## LiSb in No. 123, neutral Sb vacancy defect (VSb), 32-atom cell
DFT-r2SCAN results
mean radial displacement of the defect's first coordination shell (positive outward): -0.027 Å
maximum atomic displacement in the host lattice: 0.114 Å

## MoWSSe3 in No. 156, neutral Se vacancy defect (VSe) (site 1 of 3), 24-atom cell
PBE+D3(BJ) results
mean radial displacement of the defect's first coordination shell (positive outward): -0.030 Å
maximum atomic displacement in the host lattice: 0.044 Å

## MgZnCl4 in P2/m, neutral Zn vacancy, 24-atom cell
PBE+D3(BJ) results
mean radial displacement of the defect's first coordination shell (positive outward): 0.055 Å
maximum atomic displacement in the host lattice: 0.324 Å

## galena (lead sulfide), neutral S vacancy defect (VS), 32-atom cell
DFT-PBE results
mean radial displacement of the defect's first coordination shell (positive outward): -0.051 Å
maximum atomic displacement in the host lattice: 0.051 Å

## GeSi5 in P3m1, neutral Si vacancy (site 7 of 10), 36-atom cell
DFT-PBE results
mean radial displacement of the defect's first coordination shell (positive outward): -0.186 Å
maximum atomic displacement in the host lattice: 0.245 Å

## PbGe in No. 216, neutral Pb vacancy defect (VPb), 32-atom cell
DFT-PBE results
mean radial displacement of the defect's first coordination shell (positive outward): -0.931 Å
maximum atomic displacement in the host lattice: 3.210 Å

## Zn4Mg2S3Te3 in No. 156, neutral Te vacancy defect (VTe) (site 3 of 3), 36-atom cell
DFT-PBEsol results
mean radial displacement of the defect's first coordination shell (positive outward): -0.384 Å
maximum atomic displacement in the host lattice: 0.640 Å

## 2H-WSe2 in P63/mmc, neutral Se-on-W antisite, 24-atom cell
PBE+D3(BJ) results
mean radial displacement of the defect's first coordination shell (positive outward): 0.077 Å
maximum atomic displacement in the host lattice: 0.151 Å